Simulation summary

r2SCAN gives S substituting for N at a c-type threading screw dislocation (TSD) in aluminium nitride in P63mc (b = [0001], u = [0001], lowest-energy core of those found, linear defect density 1/(10.0 Å)) a distance between S and its closest neighboring atom at the core, charge +1 of 2.40 Å, a Löwdin charge on S at the dislocation core in charge state +1 of -0.23 e, a distance from the dislocation core center to the most stable site, q = +1 of 1.8 Å and an excess Voronoi volume, in the undecorated dislocation core, of the lowest-energy site for defect charge +1 of 24.5 %.